Computed values

| formula | space group | case | functional | remark | surface formation energy [J/m²] |
|---|---|---|---|---|---|
| Sc$_{4}$WRu$_{5}$ | #83 | (310) surface plane | DFT (r2SCAN) | - | 2.43 |
| defect chalcopyrite ZnAl$_{2}$Se$_{4}$ | - | (121) surface plane | r²SCAN+rVV10 | - | 0.76 |
| LaRh2Si2 | I4/mmm | (104) surface | DFT (r2SCAN) | - | 1.46 |
| HfSe$_{2}$S | #11 | (201) surface plane | r²SCAN+rVV10 | perhaps lowered by a distortion | 0.37 |
| Cu12Sb3AsS16 | Amm2 | (010) surface | DFT (r2SCAN) | - | 0.30 |
| BaGa$_{2}$Se$_{4}$ | #66 | (010) surface plane | DFT (r2SCAN) | - | 0.40 |
| SmRu$_{2}$Si$_{2}$ | #11 | (10$\bar{1}$) surface plane | DFT (r2SCAN) | - | 1.80 |
| K$_{2}$Cu$_{6}$P$_{5}$ | #139 | (001) surface plane | DFT (r2SCAN) | - | 0.40 |
| Ca$_{5}$YGe$_{3}$ | #62 | (001) surface plane | DFT (r2SCAN) | - | 0.61 |
| Li$_{4}$CuGaSe$_{4}$ | #11 | (201) surface plane | DFT (r2SCAN) | - | 0.35 |
| SrZr$_{4}$N$_{6}$ | #10 | (001) surface plane | DFT (r2SCAN) | may be polar | 1.94 |
| BiZnAsO6 | P-31c | (11-24) surface | DFT (r2SCAN) | - | 0.62 |
| Zr$_{4}$SnC$_{3}$ | #194 | (10$\bar{1}$2) surface plane | DFT (r2SCAN) | - | 2.09 |
| Cu2RhSiTe4 | I-42m | (103) surface | DFT (r2SCAN) | - | 0.25 |
| La$_{7}$Mg$_{5}$Hf$_{3}$TaO$_{24}$ | #1 | (111) surface plane | DFT (r2SCAN) | - | 1.40 |
| LiBaAl$_{3}$N$_{4}$ | #84 | (120) surface plane | r²SCAN+rVV10 | - | 1.36 |